First-principles data

Compound, Symmetry, System, Method, Remark, Result
amorphous InGaZnO4 quenched at 270 K/ps, -, "Zn atom (neighbours O at 1.97, 2.01, 2.06 and 2.08 Å; nearest metal Ga at 2.84 Å; 2.54 Å from the defect) at an O vacancy (charge +2; the missing O was bonded to 2 In and 2 Zn; nearest metals In at 2.4 Å, Zn at 2.4 Å, In at 2.4 Å, Zn at 2.5 Å and Zn at 3.2 Å)", r2SCAN, "not checked against measurements; a learned potential made the glass; without the cell's charged background, about 0.2 eV higher per unit of positive charge; with the core hole its sign may differ", initial-state chemical shift of the Zn 1s binding energy from its mean in the defect-free film 0.72 eV; initial-state chemical shift of the Zn 1s XPS binding energy from the same atom's defect-free value 0.37 eV
LaZn2, "Imma, #74", "structure optimized with r2SCAN, axes chosen so that b > c > a", r2SCAN + Boltzmann transport with a constant mean free path, "this method missed its lab check; the bands' parts of the mean Hall coefficient nearly cancel, so unequal scattering could change even its sign", apparent carrier conc. n_Hall at 295 K (from magnitude of avg. RH) 6.95 ×10²² cm⁻³; Hall mobility at 295 K divided by the mean free path in nm 0.643 cm²/Vs
one bismuth atom on free-standing monolayer 1H-WS2 with a vacancy of one tungsten and all its six sulfur neighbours, -, as adsorbed, r2SCAN+rVV10, this method missed its lab check, vertical distance from the sheet midplane 0.00 Å
amorphous In-Ga-Zn oxide (In:Ga:Zn = 1:1:2), -, O atom (of those within 4 Å) whose 1s level changes most at an O vacancy (charge +2), r2SCAN with half a core hole, such values missed their lab check; a learned potential made the glass; some sites aren't minima in HSE06; most sites include a lasting rearrangement of the glass, "O K-edge absorption centroid (528–548 eV, 1 eV broadening, calibrated to the measured ZnO peak, maximum over 16 sites) 539.17 eV; 1σ width of the distribution of O K-edge spectral centroids over 16 absorbing sites 0.28 eV; chemical shift of the O K-edge NEXAFS onset from the same atom's defect-free value, mean across 16 sites -0.19 eV; displacement of the oxygen K-edge absorption threshold energy from the same atom's defect-free value, minimum over 16 sites -0.78 eV; O K-edge absorption onset shift relative to the same atom without the defect, maximum over 16 sites 0.87 eV; 1σ(ΔE_onset) for O K-edge absorption over 16 sites 0.49 eV"